Simulation summary

1. monoclinic hafnia, complex formed by N on the O site and Ta on the Hf site (NO–TaHf), O site, CN = 3 (Hf), d_avg = 2.08 Å, M = 1 μB (q = +3), 0 μB (q = +2), metastable at q = +3: HISS (remark: one charge is never the lowest (negative U); the pair isn't bound at some charges; the host also self-traps holes; such barriers missed their lab check, and real ones can be far lower) ΔE_b for hole capture, q = +2 (classical, from potential energy curves along the configuration coordinate) 0.03 eV, activation barrier for capture of a hole at charge +2, Marcus model 0.03 eV